compound	symmetry	method	result
orthorhombic MnFeO3	#73	r²SCAN+U	mean net atomic charge of Mn from Bader analysis 1.82 e; mean net atomic charge of Fe from Bader analysis 1.93 e; mean net atomic charge of O from Bader analysis -1.25 e
monoclinic Ba6IrP2I3	#12	r²SCAN+rVV10	mean net atomic charge of Ba from Bader analysis 1.30 e; mean net atomic charge of Ir from Bader analysis -1.67 e; mean net atomic charge of P from Bader analysis -1.85 e; mean net atomic charge of I from Bader analysis -0.81 e
Sc4Rh	I4/m	DFT (r2SCAN)	mean net atomic charge of Sc from Bader analysis 0.74 e; mean net atomic charge of Rh from Bader analysis -2.95 e
monoclinic Sc7HfZr4	#10	DFT (r2SCAN)	mean net atomic charge of Sc from Bader analysis 0.82 e; mean net atomic charge of Hf from Bader analysis -0.87 e; mean net atomic charge of Zr from Bader analysis -1.22 e
tetragonal YCoGa6	#123	DFT (r2SCAN)	mean net atomic charge of Y from Bader analysis 1.64 e; mean net atomic charge of Co from Bader analysis -0.58 e; mean net atomic charge of Ga from Bader analysis -0.18 e
cubic NaGaCr4S8	#216	DFT (r2SCAN)	mean net atomic charge of Na from Bader analysis 0.83 e; mean net atomic charge of Ga from Bader analysis 1.31 e; mean net atomic charge of Cr from Bader analysis 1.41 e; mean net atomic charge of S from Bader analysis -0.97 e
C6H6BBrO2	P-1	r²SCAN+rVV10	mean net atomic charge of C from Bader analysis -0.14 e; mean net atomic charge of H from Bader analysis 0.26 e; mean net atomic charge of B from Bader analysis 2.30 e; mean net atomic charge of O from Bader analysis -1.45 e; mean net atomic charge of Br from Bader analysis -0.10 e
Sr4BiAs2	I-42d	r²SCAN+rVV10	mean net atomic charge of Sr from Bader analysis 1.37 e; mean net atomic charge of Bi from Bader analysis -1.70 e; mean net atomic charge of As from Bader analysis -1.89 e
Na17Al5O16	Cm	DFT (r2SCAN)	mean net atomic charge of Na from Bader analysis 0.86 e; mean net atomic charge of Al from Bader analysis 2.54 e; mean net atomic charge of O from Bader analysis -1.70 e
monoclinic K3Ca2NpSe6	#12	r²SCAN+rVV10	mean net atomic charge of K from Bader analysis 0.80 e; mean net atomic charge of Ca from Bader analysis 1.50 e; mean net atomic charge of Np from Bader analysis 1.92 e; mean net atomic charge of Se from Bader analysis -1.22 e
monoclinic Na2Tl2CoF6	#12	r²SCAN+U	mean net atomic charge of Na from Bader analysis 0.90 e; mean net atomic charge of Tl from Bader analysis 0.83 e; mean net atomic charge of Co from Bader analysis 1.52 e; mean net atomic charge of F from Bader analysis -0.83 e
CaIn5	Cmmm	DFT (r2SCAN)	mean net atomic charge of Ca from Bader analysis 1.32 e; mean net atomic charge of In from Bader analysis -0.26 e